Computed values

With transition-state theory on r²SCAN+rVV10, we obtain for the reaction Se-Se + CH3OH → Se-OCH3 + H-Se of one molecule with one Se-Se bond in vitreous GeSe2 (d(Se–Se) = 2.35 Å for a single typical bond, attacked Se: 1 Se, 1 Ge, leaving Se: 1 Se, 1 Ge, 97° to the bond) (remark: not checked against measurements; a learned potential made the glass; includes a lasting rearrangement of the glass; no tunnelling or back reaction) a log10 of the rate per bond in s⁻¹ (in equilibrium with the gas at 1 bar, 400 °C) of -11.2 and a log10 of the rate per bond in s⁻¹ (in equilibrium with the gas at 1 bar, 900 °C) of -4.5.
Calculations on the reaction Sn-O + H2O → Sn-OH + H-O of one molecule with one Sn-O bond in amorphous ZnSnO3 (at one 2.02 Å bond picked for a low transition state, with the attacked Sn bonded to 5 O, and the leaving O to 1 Zn and 2 Sn at angles of 117° and 141° to the bond) with transition-state theory on r²SCAN+rVV10 (remark: not checked against measurements; a learned potential made the glass; other bonds change too; may be several orders of magnitude too high; the search is unsure in glasses with a metal; rough, as the saddle's unstable mode wasn't resolved; the energy may include a settling of the glass; no tunnelling or back reaction) yield a log10 of the rate per bond in s⁻¹ (in equilibrium with the gas at 1 bar, 25 °C) of -1.3.
Calculations on the reaction Ta-O + CH3OH → Ta-OCH3 + H-O of one molecule with one Ta-O bond in amorphous Ta2O5 (at one 1.84 Å bond picked as typical, with the attacked Ta bonded to 6 O, and the leaving O to 2 Ta at an angle of 145° to the bond) with transition-state theory on r²SCAN+rVV10 (remark: not checked against measurements; a learned potential made the glass; other bonds change too; may be several orders of magnitude too high; the search is unsure in glasses with a metal; rough, as the saddle's unstable mode wasn't resolved; the attacked bond doesn't fully break; includes a lasting rearrangement of the glass; a higher saddle may lie on the way; the search may have missed a lower form; no tunnelling or back reaction) yield a log10 of the rate per bond in s⁻¹ (in equilibrium with the gas at 1 bar, 25 °C) of -28.4.
With transition-state theory on r²SCAN+rVV10, we obtain for the reaction Nb-O + CH3OH → Nb-OCH3 + H-O of one molecule with one Nb-O bond in vitreous Nb2O5 (representative scissile bond of 2.15 Å, attacked Nb center 6-fold coordinated by O, departing O 3-fold by Nb, angled 118° and 131° from that bond) (remark: not checked against measurements; a learned potential made the glass; other bonds change too; may be several orders of magnitude too high; the search is unsure in glasses with a metal; the attacked bond doesn't fully break; no tunnelling or back reaction) a log10 of the rate per bond in s⁻¹ (in equilibrium with the gas at 1 bar, 25 °C) of -27.0.
Calculations on the reaction Hf-O + H2 → Hf-H + H-O of one molecule with one Hf-O bond in vitreous Hf2Si2O5N2 (local environment of one bond selected as typical: 2.33 Å long, 5 O and 2 N on the attacked Hf, 1 Si and 2 Hf on the outgoing O, whose other bonds lie at 87° and 108° to it) with transition-state theory on r²SCAN+rVV10 (remark: not checked against measurements; a learned potential made the glass; the search is unsure in glasses with a metal; the attacked bond doesn't fully break; no tunnelling or back reaction) yield a log10 of the rate per bond in s⁻¹ (in equilibrium with the gas at 1 bar, 400 °C) of -6.9 and a log10 of the rate per bond in s⁻¹ (in equilibrium with the gas at 1 bar, 900 °C) of -1.3.
With transition-state theory on r²SCAN+rVV10, we obtain for the reaction Al-O + H2 → Al-H + H-O of one molecule with one Al-O bond in vitreous HfAl2O5 (one bond selected for low E_TS, r = 1.8 Å, CN(attacked Al) = 4 O, CN(leaving O) = 3 Al, θ(Al–O–Al) = 120° and 131° relative to the bond) (remark: not checked against measurements; a learned potential made the glass; other bonds change too; may be several orders of magnitude too high; the search is unsure in glasses with a metal; rough, as the saddle's unstable mode wasn't resolved; includes a lasting rearrangement of the glass; no tunnelling or back reaction) a log10 of the rate per bond in s⁻¹ (in equilibrium with the gas at 1 bar, 25 °C) of -7.1.
With transition-state theory on r²SCAN+rVV10, we obtain for the reaction Si-OH + HBr → Si-Br + H2O of one molecule with one Si-OH bond in amorphous Si36O75H6 cell representing SiO2 with one OH per six silicon atoms (attack at Si with 4 O nearest neighbors, breaking a typical 1.61 Å bond to O, which has 1 H and 1 Si as neighbors and a bond angle of 121°) (remark: not checked against measurements; the glass is a bond-switching model; the highest of 2 saddles; includes a lasting rearrangement of the glass; a higher saddle may lie on the way; no tunnelling or back reaction) a log10 of the rate per bond in s⁻¹ (in equilibrium with the gas at 1 bar, 400 °C) of -2.7 and a log10 of the rate per bond in s⁻¹ (in equilibrium with the gas at 1 bar, 900 °C) of 1.0.
Calculations on the reaction Si-O + H2 → Si-H + H-O of one molecule with one Si-O bond in vitreous La2Si2O7 (at a representative 1.63 Å Si–O bond, with the attacked Si coordinated by 4 O, and the leaving O by 1 Si and 2 La at 103° and 134° to that bond) with transition-state theory on r²SCAN+rVV10 (remark: not checked against measurements; a learned potential made the glass; other bonds change too; the search is unsure in glasses with a metal; the highest of 2 saddles; no tunnelling or back reaction) yield a log10 of the rate per bond in s⁻¹ (in equilibrium with the gas at 1 bar, 400 °C) of -13.5 and a log10 of the rate per bond in s⁻¹ (in equilibrium with the gas at 1 bar, 900 °C) of -5.0.